The (Li_i–N_O) defect complex in monoclinic HfO2 (P2_1/c, #14) (net charge -1, electron spin 1/2, host O site with 4 bonds to Hf averaging 2.20 Å, symmetry close to C1) was studied in PBEsol on HSE06 geometries (remark: this charge is never the stable one), where its net unpaired spin on all hafnium atoms combined equals 0.55 electrons, its net unpaired spin on all lithium atoms combined equals 0.13 electrons, its net unpaired spin on all nitrogen atoms combined equals 0.00 electrons and its net unpaired spin on all oxygen atoms combined equals 0.32 electrons.